Within r²SCAN, Hf4GaSnN2 [P-6m2] is found to have a R(450 nm) of 55 %, a R(550 nm) of 52 %, a R(633 nm) of 51 % and a R(650 nm) of 51 %.

C16H13N3 [P-1] was studied in r2SCAN with spin–orbit coupling, where its VB spin splitting equals 0.00 meV, its spin-splitting coefficient αVB equals 0.00 eV Å, its conduction-band spin splitting equals 0.00 meV and its conduction-band spin-splitting coefficient α equals 0.00 eV Å.

Within HSE, Li4RhF7 [F-43m] is found to have a computed electronic band gap of 4.30 eV.

Bi2S2ICl [Pmm2] was studied in r2SCAN+rVV10, where its avg. Bader vol. (Bi) equals 22.2 Å3, its avg. Bader vol. (S) equals 30.6 Å3, its avg. Bader vol. (I) equals 48.0 Å3 and its avg. Bader vol. (Cl) equals 33.5 Å3.